{"formula": "perovskite SrTiO3 with 1 Pb for Sr in 8 formula units", "case": "stress-free, space group R3, pseudocubic axes a ≤ b ≤ c, single domain at 0 K and fixed strain", "xc": "r2SCAN+rVV10 with PBEsol's Born charges and ε∞", "remark": "this method missed its lab check; a very soft mode makes the permittivity uncertain along one axis; the cell is polar, so this may be a frozen ferroelectric's response; omits the quantum motion that keeps real SrTiO3 non-polar", "static relative permittivity εr (lowest principal value)": 134, "middle eigenvalue of ε_static": 300, "maximum principal static relative permittivity": 300}
{"formula": "(La, Na) co-doped Ruddlesden-Popper Sr5Ti4O13 (2 La and 2 Na on Sr sites per 2 formula units)", "case": "lowest-energy arrangement found, stress-free, space group P1, axes of the ideal Ruddlesden-Popper cell with a ≤ b, single domain at 0 K, clamped strain", "xc": "DFT (LDA)", "remark": "the same calculation in r2SCAN+rVV10 missed its lab check; the cell is polar, so this may be a frozen ferroelectric's response", "static relative permittivity εr (lowest principal value)": 24.5, "middle eigenvalue of ε_static": 98.0, "maximum principal static relative permittivity": 114}
{"formula": "Si-substituted perovskite SrZrO3 (1 Si on Zr sites per 8 formula units)", "case": "stress-free R-3 reference state, axes apc ≤ bpc ≤ cpc, monodomain at 0 K, fixed-strain boundary conditions", "xc": "DFT-PBEsol", "remark": "the same calculation in r2SCAN+rVV10 missed its lab check", "static relative permittivity εr (lowest principal value)": 38.0, "middle eigenvalue of ε_static": 38.0, "maximum principal static relative permittivity": 78.0}
{"formula": "Sr4Ti3O10 in the Ruddlesden-Popper structure with 2 substitutional Ca on the Sr sublattice per 2-formula-unit cell", "case": "lowest arrangement found, stress-free, space group Pc, the ideal Ruddlesden-Popper cell's axes a ≤ b, single domain at 0 K and fixed strain", "xc": "DFT-PBEsol", "remark": "the same calculation in r2SCAN+rVV10 missed its lab check; the Ruddlesden-Popper cell can't hold tilts that may lower it; the cell is polar, so this may be a frozen ferroelectric's response", "static relative permittivity εr (lowest principal value)": 39.3, "middle eigenvalue of ε_static": 170, "maximum principal static relative permittivity": 229}
{"formula": "rutile TiO2/GeO2 (101) superlattice", "case": "single-domain P21/c phase at 0 K, repeating sequence of 1 and 3 cation layers, strain clamped at the stress-free state, undistorted rutile axes", "xc": "DFT-PBEsol", "remark": "the same calculation in r2SCAN+rVV10 missed its lab check; undoped rutile TiO2 comes out much too soft", "static relative permittivity εr (lowest principal value)": 18.0, "middle eigenvalue of ε_static": 233, "maximum principal static relative permittivity": 273}
{"formula": "rutile TiO2/ZrO2 (101) superlattice", "case": "single-domain P21/c phase at 0 K, repeating sequence of 3 and 1 cation layers, strain clamped at the stress-free state, undistorted rutile axes", "xc": "r2SCAN+rVV10 with PBEsol's Born charges and ε∞", "remark": "this method missed its lab check; the rutile cell can't hold a distortion that may lower it; undoped rutile TiO2 comes out much too soft", "static relative permittivity εr (lowest principal value)": 116, "middle eigenvalue of ε_static": 241, "maximum principal static relative permittivity": 311}
{"formula": "perovskite-phase BaZrO3 with Zr and O vacancies (1 and 2, respectively, per 8 formula units)", "case": "0 K clamped monodomain response, lowest-energy atomic arrangement found, zero-stress geometry in Pm, axes apc ≤ bpc ≤ cpc", "xc": "DFT-PBEsol", "remark": "the same calculation in r2SCAN+rVV10 missed its lab check; the cell is polar, so this may be a frozen ferroelectric's response; its symmetry isn't settled", "static relative permittivity εr (lowest principal value)": 42.5, "middle eigenvalue of ε_static": 49.7, "maximum principal static relative permittivity": 96.5}
{"formula": "(Dy, Ta) co-doped rutile TiO2 with 1 Dy and 1 Ta on Ti sites in 16 formula units", "case": "most stable arrangement identified, unstressed, Cm (No. 8), ideal rutile frame with a ≤ b, mechanically clamped monodomain at 0 K", "xc": "DFT-PBEsol", "remark": "the same calculation in r2SCAN+rVV10 missed its lab check; the rutile cell can't hold a distortion that may lower it; functionals disagree on how polar it is; undoped rutile TiO2 comes out much too soft", "static relative permittivity εr (lowest principal value)": 184, "middle eigenvalue of ε_static": 242, "maximum principal static relative permittivity": 353}
{"formula": "perovskite SrHfO3 with 1 Mg and 1 W both substituting for Hf per 8 formula units", "case": "lowest-energy configuration found, zero stress, SG P-1, pseudocubic a ≤ b ≤ c, single-domain, 0 K, strain held fixed", "xc": "r2SCAN+rVV10 with PBEsol's Born charges and ε∞", "remark": "this method missed its lab check", "static relative permittivity εr (lowest principal value)": 27.2, "middle eigenvalue of ε_static": 33.5, "maximum principal static relative permittivity": 43.3}
{"formula": "SrHfO3 (perovskite) with 2 K_Sr and 1 O-site vacancy per 8 f.u.", "case": "0 K clamped monodomain response, lowest-energy atomic arrangement found, zero-stress geometry in Pm, axes apc ≤ bpc ≤ cpc", "xc": "DFT (LDA)", "remark": "the same calculation in r2SCAN+rVV10 missed its lab check", "static relative permittivity εr (lowest principal value)": 24.1, "middle eigenvalue of ε_static": 26.0, "maximum principal static relative permittivity": 29.0}
{"formula": "rock-salt CaO with 2 Ba for Ca in 16 formula units", "case": "one quasi-random cell, stress-free, space group Fmmm, pseudocubic axes a ≤ b ≤ c, single domain at 0 K and fixed strain", "xc": "DFT (LDA)", "remark": "the same calculation in r2SCAN+rVV10 missed its lab check", "static relative permittivity εr (lowest principal value)": 21.0, "middle eigenvalue of ε_static": 25.4, "maximum principal static relative permittivity": 28.5}
{"formula": "perovskite BaZrO3 with 2 Sn for Zr in 8 formula units", "case": "one quasi-random cell, stress-free, space group Cmcm, pseudocubic axes a ≤ b ≤ c, single domain at 0 K and fixed strain", "xc": "DFT-PBEsol", "remark": "the same calculation in r2SCAN+rVV10 missed its lab check; its symmetry isn't settled", "static relative permittivity εr (lowest principal value)": 37.1, "middle eigenvalue of ε_static": 41.5, "maximum principal static relative permittivity": 44.5}
{"formula": "Ba5Ti4O13 in the Ruddlesden-Popper structure", "case": "stress-free, space group Fmm2, the ideal Ruddlesden-Popper cell's axes a ≤ b, single domain at 0 K and fixed strain", "xc": "r2SCAN+rVV10 with PBEsol's Born charges and ε∞", "remark": "this method missed its lab check; functionals disagree over twofold along one direction; the cell is polar, so this may be a frozen ferroelectric's response", "static relative permittivity εr (lowest principal value)": 34.7, "middle eigenvalue of ε_static": 49.6, "maximum principal static relative permittivity": 55.7}
{"formula": "Ca4Zr3O10 in the Ruddlesden-Popper structure", "case": "(001)-oriented film under -2% biaxial strain, space group P21/c, axes of the ideal Ruddlesden-Popper cell with a ≤ b, single domain, 0 K, constant strain", "xc": "DFT-PBEsol", "remark": "not checked against measurements; the Ruddlesden-Popper cell can't hold tilts that may lower it", "static relative permittivity εr (lowest principal value)": 24.7, "middle eigenvalue of ε_static": 29.4, "maximum principal static relative permittivity": 41.2}
{"formula": "perovskite SrZrO3 with 1 Sc for Zr and 1 Ta for Zr in 8 formula units", "case": "lowest arrangement found, stress-free, space group P-1, pseudocubic axes a ≤ b ≤ c, single domain at 0 K and fixed strain", "xc": "r2SCAN+rVV10 with PBEsol's Born charges and ε∞", "remark": "this method missed its lab check", "static relative permittivity εr (lowest principal value)": 33.5, "middle eigenvalue of ε_static": 35.0, "maximum principal static relative permittivity": 39.0}
{"formula": "Bi/Sc co-doped BaTiO3 perovskite (1 Bi replacing Ba and 1 Sc replacing Ti per 8 f.u.)", "case": "one SQS supercell relaxed to zero stress, R3m symmetry, apc ≤ bpc ≤ cpc, monodomain, fixed-strain response at T = 0 K", "xc": "DFT-PBEsol", "remark": "the same calculation in r2SCAN+rVV10 missed its lab check; the cell is polar, so this may be a frozen ferroelectric's response", "static relative permittivity εr (lowest principal value)": 27.2, "middle eigenvalue of ε_static": 62.4, "maximum principal static relative permittivity": 62.4}